According to r²SCAN+rVV10, an N atom (in C7H12HfNO; bonded to 2 C and Hf, and to Hf of the surface) of the adsorbed product of the step O-Hf(C5H5)(NMe2)2* + H2O → O-Hf(C5H5)(NMe2)(OH)* + HNMe2 (earlier: HfCp(NMe2)3 binds at O-H and loses NMe2 as HNMe2) on hydroxylated m-HfO2(001) at a bridging OH coverage of 7.6 nm⁻² (at a coverage of 0.95/nm²) (remark: the product may have lower forms) has an interatomic distance between bonded N and C atoms of 1.46 angstrom, an interatomic distance between bonded N and Hf atoms of 2.40 angstrom, a length of the N-Hf bond to the substrate of 2.42 angstrom and a z − z(top heavy atom of the adsorbate-free surface) of 1.3 angstrom. At the r²SCAN+rVV10 level, an N atom (in C6H17HfN2O; bonded to 2 C and Hf; one of 2 alike) of the adsorbed product of the step O-Hf(NEtMe)3* + H2O → O-Hf(NEtMe)2(OH)* + HNEtMe (earlier: Hf(NEtMe)4 binds at O-H and loses NEtMe as HNEtMe) on non-crystalline Ta2O5 carrying 4.7 OH per nm² of surface (at a coverage of 0.79/nm²) (remark: one small patch, and a learned potential made the glass; the surface is metastable, as it has a lower form; the product may have lower forms) shows an interatomic distance between bonded N and C atoms of 1.45 angstrom, an interatomic distance between bonded N and Hf atoms of 2.03 angstrom and a z − z(top heavy atom of the adsorbate-free surface) of 1.0 angstrom. At the r²SCAN+rVV10 level, an N atom (in C12H33HfN4; bonded to 2 C and Hf; one of 2 alike) of reacted Hf(NEtMe)4 (turned into C12H33HfN4 (with H from the slab, on Ga and O)) on non-crystalline InGaZnO4 carrying 6.9 OH per nm² of surface (at a coverage of 0.43/nm²) (remark: one small patch, and a learned potential made the glass; the surface is metastable, as it has a lower form; other products may be lower) shows an interatomic distance between bonded N and C atoms of 1.45 angstrom, an interatomic distance between bonded N and Hf atoms of 2.11 angstrom and a z − z(top heavy atom of the adsorbate-free surface) of 2.6 angstrom. According to PBEsol at r²SCAN's lattice, As on Si's site next to interstitial N in 4H-SiC [P63mc] (4H polytype, charge 0, C1 symmetry) has a N–C bond length at the defect of 1.408 angstrom. At the r²SCAN+rVV10 level, an N atom (bonded to 2 C and Hf) of intact adsorbed Hf(NEtMe)4 on clean (100)-oriented TiN surface (at a coverage of 0.56/nm²) shows an interatomic distance between bonded N and C atoms of 1.45 angstrom, an interatomic distance between bonded N and Hf atoms of 2.11 angstrom and a z − z(top heavy atom of the adsorbate-free surface) of 4.5 angstrom. At the r²SCAN+rVV10 level, an N atom (in C9H24N3O3Zr; bonded to 2 C and Zr; one of 3 alike) of the adsorbed product of the step O-Zr(NEtMe)3* + O3 → O-Zr(NEtMe)2(NMeCHMe-OOOH)* (earlier: Zr(NEtMe)4 binds at O-H and loses NEtMe as HNEtMe) on α-cristobalite SiO2(101) with 4.9 single silanols per nm² (coverage 0.61 per nm²) (remark: the product may have lower forms) shows an interatomic distance between bonded N and C atoms of 1.45 angstrom, an interatomic distance between bonded N and Zr atoms of 2.06 angstrom and a z − z(top heavy atom of the adsorbate-free surface) of 2.5 angstrom.